Calculated properties

## MnCrTcO6 (manganese chromium technetium oxide) (P42nm, no. 102)
r2SCAN+U results
bulk modulus: 241 GPa

## CoNiP4 (cobalt nickel phosphide) (P21/c, no. 14)
r2SCAN meta-GGA results
bulk modulus: 158 GPa

## Ba2ScUO6 (barium scandium uranium oxide) (Fm-3m, no. 225)
r2SCAN+U results
bulk modulus: 140 GPa

## GdCo4ZnSi3 (gadolinium cobalt zinc silicide) (P4/mmm, no. 123)
r2SCAN meta-GGA results
bulk modulus: 177 GPa

## ThPaO2Cl5 (Cmcm), no spin
r2SCAN meta-GGA results
bulk modulus: 44 GPa

## TlLaHf2S6 (thallium lanthanum hafnium sulfide) (Pmc21, no. 26)
r2SCAN+rVV10 results
bulk modulus: 80 GPa

## Sc2MgNi2 intermetallic (P4/mbm, no. 127), non-spin-polarized
r2SCAN meta-GGA results
bulk modulus: 90 GPa

## Li4FeN2 (Immm)
r2SCAN meta-GGA results
bulk modulus: 51 GPa

## Ta3Re intermetallic (Pm-3n, no. 223)
r2SCAN meta-GGA results
bulk modulus: 251 GPa

## LiB9 (P63/mmc)
GGA-PBE results
bulk modulus: 167 GPa

## HfNbN2 (hafnium niobium nitride) (R-3m, no. 166)
r2SCAN meta-GGA results
bulk modulus: 294 GPa

## NiZnGe (P4/mbm)
r2SCAN meta-GGA results
bulk modulus: 131 GPa

## Li2CuAu3Sn2 intermetallic (P3m1, no. 156)
r2SCAN meta-GGA results
bulk modulus: 80 GPa

## GaSbTeZn (R3m, no. 160)
r2SCAN+rVV10 results
bulk modulus: 53 GPa

## HoReB2 (holmium rhenium boride) (Pnma, no. 62)
GGA-PBE results
bulk modulus: 209 GPa

## CsInBiSb (cesium indium bismuth antimonide) (Cmme, no. 67)
r2SCAN+rVV10 results
bulk modulus: 20 GPa

## RaLa2U2O10 (radium lanthanum uranium oxide) (R-3m, no. 166)
r2SCAN meta-GGA results
bulk modulus: 149 GPa

## CrV2N3 (chromium vanadium nitride) (P-62m, no. 189)
GGA-PBE results
bulk modulus: 341 GPa

## ZrNbF6 (zirconium niobium fluoride) (Fm-3m, no. 225)
GGA-PBE results
bulk modulus: 77 GPa

## CeIr2B2 (cerium iridium boride) (Fddd, no. 70)
GGA-PBE results
bulk modulus: 190 GPa

## Re2OsC (rhenium osmium carbide) (P-3m1, no. 164)
r2SCAN meta-GGA results
bulk modulus: 411 GPa

## Cr2Ir3 intermetallic (P-3m1, no. 164), non-spin-polarized
r2SCAN meta-GGA results
bulk modulus: 334 GPa

## PbSb2O6-type manganese(II) antimonate
r2SCAN meta-GGA results
bulk modulus: 131 GPa

## Li2NiHfO4 (lithium nickel hafnium oxide) (I-4m2, no. 119)
r2SCAN meta-GGA results
bulk modulus: 143 GPa